palladium(II) sulfate (space group P4_2/m); r²SCAN; shear modulus: 16.0 GPa; Young's modulus: 41.5 GPa; Poisson ratio: 0.30; density: 4.09 g/cm³; hydrostatic bulk modulus: 25.2 GPa; universal anisotropy index: 3.9